Calculated properties

Task: estimate the r2SCAN + a Boltzmann-Landauer line model result for a polycrystalline C54 TiSi2 interconnect line with a 0.5 nm nonconducting liner (trench twice as deep as wide, 295 K, diffuse (p = 0) walls, grain length equal to conductor width) (remark: not checked against measurements; some of the line model's inputs missed their lab checks).
Answer: resistance per length (8 nm wide trench) 4890 Ω/μm, resistance per length (10 nm wide trench) 2490 Ω/μm, resistance per length (15 nm wide trench) 775 Ω/μm, resistance per length (20 nm wide trench) 352 Ω/μm and resistance per length (50 nm wide trench) 34.7 Ω/μm

Task: estimate the r2SCAN + a Boltzmann-Landauer line model result for a polycrystalline fluorite NiSi2 interconnect line with a 0.5 nm nonconducting liner (trench twice as deep as wide, 295 K, diffuse (p = 0) walls, grain length equal to conductor width) (remark: not checked against measurements; some of the line model's inputs missed their lab checks; the grain boundaries' resistance may not be converged).
Answer: resistance per length (8 nm wide trench) 7600 Ω/μm, resistance per length (10 nm wide trench) 3810 Ω/μm, resistance per length (15 nm wide trench) 1140 Ω/μm, resistance per length (20 nm wide trench) 501 Ω/μm and resistance per length (50 nm wide trench) 44.1 Ω/μm

Task: estimate the PBEsol + a Boltzmann-Landauer line model result for a CsCl-type RhAl polycrystalline interconnect with a 1 nm dielectric liner (trench twice as deep as wide, 295 K, diffuse (p = 0) walls, grain length equal to conductor width) (remark: not checked against measurements; some of the line model's inputs missed their lab checks; the grain boundaries' resistance may not be converged).
Answer: resistance per length (8 nm wide trench) 10100 Ω/μm, resistance per length (10 nm wide trench) 4600 Ω/μm, resistance per length (15 nm wide trench) 1200 Ω/μm, resistance per length (20 nm wide trench) 486 Ω/μm, resistance per length (50 nm wide trench) 32.9 Ω/μm and resistance per length (12 nm wide trench) 2490 Ω/μm

Task: estimate the r2SCAN + a Boltzmann-Landauer line model result for a polycrystalline face-centred cubic Rh wire with a 1-nm nonconductive liner (trench twice as deep as wide, 295 K, diffuse (p = 0) walls, grain length equal to conductor width) (remark: not checked against measurements; some of the line model's inputs missed their lab checks; the functionals differ widely on the bulk resistivity).
Answer: resistance per length (8 nm wide trench) 1670 Ω/μm, resistance per length (10 nm wide trench) 819 Ω/μm, resistance per length (15 nm wide trench) 249 Ω/μm, resistance per length (20 nm wide trench) 114 Ω/μm, resistance per length (50 nm wide trench) 12.2 Ω/μm and resistance per length (12 nm wide trench) 472 Ω/μm

Q: What does PBEsol + a Boltzmann-Landauer line model give for a polycrystalline C11b WSi2 interconnect line with a 2 nm nonconducting liner (trench twice as deep as wide, 295 K, diffuse (p = 0) walls, grain length equal to conductor width) (remark: not checked against measurements; some of the line model's inputs missed their lab checks; the grain boundaries' resistance may depend on the cell; the grain boundaries' resistance may not be converged; another form of a grain boundary would change it)?
A: The resistance per length (10 nm wide trench) is 32100 Ω/μm, the resistance per length (15 nm wide trench) is 6350 Ω/μm, the resistance per length (20 nm wide trench) is 2280 Ω/μm and the resistance per length (50 nm wide trench) is 123 Ω/μm.

Task: estimate the PBEsol + a Boltzmann-Landauer line model result for a polycrystalline CsCl-type IrAl interconnect line with a 1 nm nonconducting liner (trench twice as deep as wide, 295 K, diffuse walls, grain length three times the conductor's width) (remark: not checked against measurements; some of the line model's inputs missed their lab checks; the grain boundaries' resistance may not be converged).
Answer: resistance per length (12 nm wide trench) 2050 Ω/μm

Task: estimate the r2SCAN + a Boltzmann-Landauer line model result for a polycrystalline face-centred cubic Ir wire with a 1-nm nonconductive liner (trench twice as deep as wide, 295 K, diffuse (p = 0) walls, grain length equal to conductor width) (remark: not checked against measurements; some of the line model's inputs missed their lab checks; the functionals differ widely on the bulk resistivity).
Answer: resistance per length (8 nm wide trench) 2110 Ω/μm, resistance per length (10 nm wide trench) 1020 Ω/μm, resistance per length (15 nm wide trench) 299 Ω/μm, resistance per length (20 nm wide trench) 134 Ω/μm, resistance per length (50 nm wide trench) 13.5 Ω/μm and resistance per length (12 nm wide trench) 577 Ω/μm

Task: estimate the r2SCAN + a Boltzmann-Landauer line model result for a polycrystalline hcp Ru interconnect line with a 1 nm nonconducting liner (trench twice as deep as wide, 295 K, diffuse walls, grains as long as the conductor is wide) (remark: not checked against measurements; some of the line model's inputs missed their lab checks; the functionals differ widely on the bulk resistivity; the grain boundaries' resistance may not be converged).
Answer: resistance per length (8 nm wide trench) 2680 Ω/μm, resistance per length (10 nm wide trench) 1300 Ω/μm, resistance per length (15 nm wide trench) 388 Ω/μm, resistance per length (20 nm wide trench) 176 Ω/μm, resistance per length (50 nm wide trench) 18.2 Ω/μm and resistance per length (12 nm wide trench) 743 Ω/μm

Q: What does PBEsol + a Boltzmann-Landauer line model give for a polycrystalline face-centred cubic Al wire with a 1-nm nonconductive liner (trench twice as deep as wide, 295 K, diffuse (p = 0) walls, grain length equal to conductor width) (remark: not checked against measurements; some of the line model's inputs missed their lab checks)?
A: The resistance per length (8 nm wide trench) is 1510 Ω/μm, the resistance per length (10 nm wide trench) is 716 Ω/μm, the resistance per length (15 nm wide trench) is 203 Ω/μm, the resistance per length (20 nm wide trench) is 88.0 Ω/μm, the resistance per length (50 nm wide trench) is 7.89 Ω/μm and the resistance per length (12 nm wide trench) is 401 Ω/μm.